Calculated properties

* hydroxylated β-Ga2O3(010), with 5.8 terminal OH and 5.8 bridging OH per nm², O atom (in C2H6GaO3; bonded to O and Ga, and to Ga of the surface) of the adsorbed product of the step O-GaMe2* + O3 → O-GaMe(OOOMe)* (earlier: GaMe3 binds at O-H and loses Me as CH4), coverage 0.73 per nm²: r2SCAN+rVV10 (remark: the product may have lower forms) O–O bond length 1.47 angstrom, d(O–Ga) 1.90 angstrom, d(O–Ga_surf) 2.10 angstrom, vertical offset Δz from the highest non-H atom of the pre-adsorption surface -0.3 angstrom